Simulation summary

Calculations on Li2CuBr3 in P-3m1 with DFT-HSE06 yield a computed smallest direct gap of 3.293 eV. Calculations on O3-NaCoO2 in R-3m (+1.6% uniaxial strain along [1-100]) with DFT (LDA) yield a computed smallest direct gap of 0.811 eV. Calculations on Cd2HgTe3 in I-4m2 with HSE06@PBE yield a computed smallest direct gap of 0.884 eV. Calculations on Cu2Sc2S3Se in C2 (-3% uniaxial strain along [100]) with PBE0 yield a computed smallest direct gap of 3.016 eV. With HSE06@PBE, we obtain for rhombohedral RbLaS2 in R-3m, #166 ((0001)-plane biaxial strain: -1%) a computed smallest direct gap of 3.778 eV. With PBE0@PBE, we obtain for monoclinic Hf2Zr3O10 in C2/m, #12 a computed smallest direct gap of 6.282 eV. With DFT-HSE06, we obtain for a nanosheet of WMoS4 a computed smallest direct gap of 2.372 eV. Calculations on Na3SbS3 in R3c (at 6 GPa) with HSE06@PBE (remark: doubtful: the step to a band edge, which was taken from another method's bands, may not hold here) yield a computed smallest direct gap of 3.314 eV.